Calculated properties

Calculations on Ta3W2Mo in P4/mmm with PBEsol yield a bulk modulus B0 of 257 GPa. With PBEsol, we obtain for Bi4Mg5Ca in No. 164 a bulk modulus B0 of 39 GPa. Calculations on ZrHfAsP in No. 187 with MACE-MPA-0 (machine-learned potential) yield a bulk modulus B0 of 134 GPa. With PET-OMat-S (machine-learned potential), we obtain for Au2TaMg in No. 139 a bulk modulus B0 of 136 GPa. Calculations on SnZnSc2N4 in No. 6 with MACE-MPA-0+D3(BJ) (machine-learned potential) yield a bulk modulus B0 of 125 GPa. With HSE06, we obtain for VGeSb in I4mm a bulk modulus B0 of 127 GPa. Calculations on PdCu in No. 187 with r²SCAN yield a bulk modulus B0 of 173 GPa. Calculations on Sn2ZrHfS8 in No. 8 with PET-OMat-S+D3(BJ) (machine-learned potential) yield a bulk modulus B0 of 39 GPa. Calculations on Cu2Nb3 in No. 139 with SevenNet-0 (machine-learned potential) (remark: doubtful: it relaxed to a cell whose proportions differ from the given one's by over 8%) yield a bulk modulus B0 of 194 GPa. With PBEsol, we obtain for Al2GaNP2 in No. 8 a bulk modulus B0 of 110 GPa. Calculations on GeAlSbSe in No. 156 with rVV10 yield a bulk modulus B0 of 30 GPa. With HSE12, we obtain for PtPdSr2 in No. 160 a bulk modulus B0 of 25 GPa. With PBEsol, we obtain for IrAg2In3 in P2/m a bulk modulus B0 of 106 GPa. Calculations on V4MoW3 in Fmmm with HSE06 yield a bulk modulus B0 of 261 GPa. Calculations on Ga2InN2As in No. 156 with SevenNet-l3i5 (machine-learned potential) yield a bulk modulus B0 of 91 GPa. With PET-MAD-S 1.6 (machine-learned potential), we obtain for ScLuRb2S4 in No. 164 a bulk modulus B0 of 50 GPa. Calculations on NbB4 in No. 71 with PET-OMat-S (machine-learned potential) yield a bulk modulus B0 of 229 GPa. With PET-OMAD-S (machine-learned potential), we obtain for GaB3N4 in No. 215 a bulk modulus B0 of 307 GPa. With PET-OMat-S (machine-learned potential), we obtain for Al3Zr3Si2C4 in No. 164 a bulk modulus B0 of 142 GPa. Calculations on CdZn2BeTe4 in No. 6 with PET-MAD-S 1.6 (machine-learned potential) yield a bulk modulus B0 of 47 GPa. Calculations on GaTi4C2As in No. 187 with PET-OMAD-S (machine-learned potential) yield a bulk modulus B0 of 148 GPa. With PBEsol, we obtain for Co3NiCu8 in P-3m1 a bulk modulus B0 of 189 GPa. Calculations on InCdPSe in No. 160 with GAM yield a bulk modulus B0 of 46 GPa. With PBEsol, we obtain for Mo2MgSe4 in No. 227 (remark: not the ground state) a bulk modulus B0 of 62 GPa.